DFT results

S (P3221), (0001) biaxial strain, ε = +1.5% by r2SCAN+D3(BJ) -> conduction-band effective mass 0.68 mₑ
α-WO3 (P4/nmm), uniaxial [110] strain of +1% by PET-MAD-S 1.6 (machine-learned potential) -> lowest ω_opt(Γ) (< 0 if imaginary) -186.8 cm^-1